First-principles data

When Cd₂PtAg in P4/mmm, no. 123 is calculated with PBEsol, the resistivity ρ at 300 K is 5.2 μΩ cm.
We ran PBEsol on W₂RhNi in Pmm2, no. 25 and found that its resistivity ρ at 300 K is 13.3 μΩ cm.